CdZn2Ga (space group P4/mmm) by DFT-HSE06 → energy of formation 0.08 eV/atom
Al3Si (space group Pm-3m) by vdW-DF2 → energy of formation 0.22 eV/atom
Cd2Zn3SeTe4 (space group R3m) by BEEF-vdW (remark: doubtful: it includes the strain energy of another functional's geometry) → energy of formation -0.48 eV/atom
AlIn₂ScO₆ (space group C2/m) by DFT (LDA) (remark: doubtful: it includes the strain energy of another functional's geometry) → energy of formation -2.67 eV/atom
AlIn₄As₂NSb₂ (space group Cm) by DFT-r2SCAN → energy of formation -0.17 eV/atom
Mg₂BaS₃ (space group P3̄m1) by DFT-PBEsol → energy of formation -1.59 eV/atom
BaS₂O₆ (space group R3) by optPBE-vdW → energy of formation -1.87 eV/atom
BaSrCa2O8 (space group C2/m) by r2SCAN+D3(BJ) → energy of formation -2.11 eV/atom
IrPtSi (space group P4/nmm) by DFT-r2SCAN → energy of formation -0.50 eV/atom
CdSrCs₂Cl₆ (space group Fm3̄m) by DFT-PBEsol → energy of formation -1.95 eV/atom
In₃Ti (space group I4/mmm) by DFT-r2SCAN → energy of formation -0.13 eV/atom
IrTi₂ (space group I4/mcm) by AM05 → energy of formation -0.53 eV/atom
CdNi₂Sc₃ (space group P4/mmm) by SevenNet-l3i5 (machine-learned potential) → energy of formation -0.45 eV/atom
Cu₂ZrHf (space group P4mm) by PET-OMAD-S (machine-learned potential) → energy of formation -0.16 eV/atom
MoHfS₃Te (space group P3m1) by mBEEF (remark: doubtful: it includes the strain energy of another functional's geometry) → energy of formation -0.84 eV/atom
V₄C₃ (space group R3̄m) by DFT-PBEsol → energy of formation -0.57 eV/atom
Sn₄HgSeTe₄ (space group I4mm) by PET-OMAD-S (machine-learned potential) → energy of formation -0.27 eV/atom
Mg₃CaO₄ (space group Cmmm) by DFT-PBEsol → energy of formation -2.80 eV/atom
CdAt₂ (space group R3̄m) by PET-MAD-S 1.6+D3(BJ) (machine-learned potential) → energy of formation -0.70 eV/atom
Mo2IrRu5Al4 (space group I4/mmm) by DFT-PBEsol → energy of formation -0.51 eV/atom
In₄AsSb₃ (space group P3m1) by SevenNet-0 (machine-learned potential) → energy of formation -0.13 eV/atom
RhSrAs (space group P6₃/mmc) by PET-OMat-S (machine-learned potential) → energy of formation -0.80 eV/atom
CsTlPb2Cl6 (space group R3) by DFT (LDA) (remark: doubtful: it relaxed to a cell whose proportions differ from the given one's by over 8%) → energy of formation -1.55 eV/atom
In₂Ni₂Sb (space group P3̄m1) by r2SCAN+rVV10 → energy of formation -0.10 eV/atom
In₂LaCsI₆ (space group R3) by DFT-r2SCAN → energy of formation -1.40 eV/atom
Ga₂Pt₂Rh (space group P3̄m1) by DFT (LDA) → energy of formation -0.48 eV/atom
Mo₃V (space group Fm3̄m) by vdW-DF2 → energy of formation -0.09 eV/atom
GaAl₂As₃ (space group R3) by optB88-vdW → energy of formation -0.52 eV/atom
AlCdPSe (space group R3m) by DFT (LDA) → energy of formation -0.53 eV/atom
Ta₂HfO₇ (space group Pa3̄) by DFT-r2SCAN → energy of formation -3.18 eV/atom
Ru₃Si₂ (space group P3̄m1) by SCAN → energy of formation -0.39 eV/atom
SrS₃ (space group Aea2) by DFT-PBEsol → energy of formation -1.09 eV/atom